* gas-phase oxidative addition Pt(CH3)2(cod) + HBr → PtH(CH3)2(cod)Br, cod: 1,5-cyclooctadiene: ωB97X-D3(BJ) first reactant's Hirshfeld charge on platinum 0.36 e, reacting Br-H bond distance in reactant 2 1.42 Å, second-reactant Mayer bond order for the Br–H bond that undergoes reaction 0.99, Hirshfeld atomic charge q(Br) in the second reactant -0.10 e
* gas-phase oxygen transfer Pt(acac)2 + N2O → PtO(acac)2 + N2, acac: acetylacetonate: ωB97X-D3(BJ) first reactant's Hirshfeld charge on platinum 0.34 e, reacting N-O bond distance in reactant 2 1.18 Å, second-reactant Mayer bond order for the N–O bond that undergoes reaction 1.74, Hirshfeld partial charge on N at the reaction site of the second reactant 0.22 e